DFT results

| formula | symmetry | case | functional | remark | magnetic moment [Bohr magnetons per atom] |
|---|---|---|---|---|---|
| VO2 | C2/m, monoclinic | - | r²SCAN | - | 0.33 |
| CuCo3 | P-6m2, hexagonal | +1.6% biaxial strain in the (0001) plane, other dimensions held | LDA | - | 1.15 |
| AlAgPtRu | F-43m, cubic | - | WC | doubtful: the smearing may have much effect on the result | 0.00 |
| ScCr2Ge2 | I4/mmm | -1.5% biaxial strain in the (001) plane | LDA | - | 0.00 |
| Co4FeTa | F-43m, cubic | on the lattice of HfFeCo4 | LDA | - | 1.00 |
| Al4NiCo3 | P3m1, trigonal | - | v2-sregTM | - | 0.56 |
| CrLaCl2F4 | I4/mmm, tetragonal | spins alternating (001) planes | r2SCAN-L | - | 0.00 |
| Mn2MgO3 | C2/m, monoclinic | - | PBEsol | - | 1.60 |
| PdF2-type NiF2 | Pa-3 | spins parallel | DD-RSH-CAM | - | 0.67 |
| SrVMnP2 | I-4m2 | - | rVV10 | doubtful | 0.30 |
| Co4Pt5Ni | P2/m | - | BEEF-vdW | - | 0.99 |
| Na2NiSnO4 | P2/m | spins 120° spiral | PBEsol | - | 0.00 |
| Co5Si | P-62m | - | PBEsol | doubtful | 1.00 |
| Fe2MgSr3O9 | P-3m1, trigonal | on the lattice of Ba3MgFe2O9 | HSE06 | - | 0.00 |
| BaSrCaFeO6 | I-4m2 | - | r²SCAN | - | 0.40 |
| Sr2CuNiO3Se | P4/nmm | - | LDA | - | 0.13 |